When Pd3Sb2Sn3 (R-3m) is calculated with DFT-PBEsol, the E<sub>f</sub> is -0.10 eV/atom.

When Ni<sub>3</sub>As<sub>2</sub>Te<sub>2</sub> (C2/m) is calculated with DFT-PBEsol, the E<sub>f</sub> is -0.26 eV/atom.

When Nb3Co2RuSi3 (P3m1) is calculated with SevenNet-l3i5 (machine-learned potential), the E<sub>f</sub> is -0.31 eV/atom.

When the osmium boride Os<sub>2</sub>B<sub>3</sub> (P6<sub>3</sub>/mmc) is calculated with RPA@r²SCAN, the E<sub>f</sub> is -0.23 eV/atom.